Simulation summary

[r2SCAN] tetragonal Ni4AuAl5 intermetallic (P4/mmm): width of the energy range where the principal components of Re ε differ in sign = 0.00 eV, average interband contribution to Im(ε) in the 800–2500 nm range = 8.4
[r2SCAN] MgNiRuGa (Pmmm): width of the energy range where the principal components of Re ε differ in sign = 0.00 eV, average interband contribution to Im(ε) in the 800–2500 nm range = 24
[r2SCAN] orthorhombic Sr3MgCu3 intermetallic (Cmcm): width of the energy range where the principal components of Re ε differ in sign = 0.00 eV, average interband contribution to Im(ε) in the 800–2500 nm range = 40
[r2SCAN] monoclinic Y2Zn3Al intermetallic (Cm): width of the energy range where the principal components of Re ε differ in sign = 0.00 eV, average interband contribution to Im(ε) in the 800–2500 nm range = 36